Calculated properties

1. gaseous ZrCl3(dmp)⁻, doublet, anion of: trichloro(3-dimethylaminopropyl)zirconium: ωB97X-D3(BJ) angle subtended at Zr by C and N 74 degrees, smallest angle subtended at zirconium by two bonded chlorine atoms 100 degrees, largest ∠Cl–Zr–Cl 115 degrees, smallest Cl–Zr–N bond angle 83 degrees, maximum Cl–Zr–N valence angle 158 degrees